Ni at the Σ13 (431)[1̄11] symmetric tilt grain boundary in bcc Mo, solute on the Mo site 2.9 Å away from the interface plane, boundary area of 1.01 nm² per solute atom; DFT-r2SCAN (remark: this method missed its lab check); segregation energy from a substitutional site in bulk Mo (negative if bound) -0.19 eV